Simulation summary

crystal & case & theory & remark & hydrogen/deuterium rate ratio of the back reaction at 125 °C & hydrogen/deuterium rate ratio of the back reaction at 400 °C \\
\hline
non-defective Al-O bond near the Al2O3-on-Si(001) interface & 1.8 Å into the amorphous Al2O3 from interface 1, the upper (001) face of Si against Al2O3, total charge 0, reaction: Al-O + H2O → Al-OH + H-O & r2SCAN + harmonic transition-state theory & one path at one site in one model; an end point may not be fully relaxed; more than one step, with one saddle converged; only H's modes are counted, with one too many at the saddle; no tunnelling; not checked against measurements & 1.0 & 1.0 \\